CaYAuZn (F-43m, cubic) | r2SCAN | ε′(633 nm): -2.4 | ε2 at 633 nm: 7.1
Ca3Pd7P4 (C2/m, monoclinic) | r2SCAN | volume-normalised absorption cross-section of a small spherical particle in water over 400–700 nm: 19 μm²/μm³ | volume-normalised absorption cross-section of a small spherical particle in water over 700–1350 nm: 7.7 μm²/μm³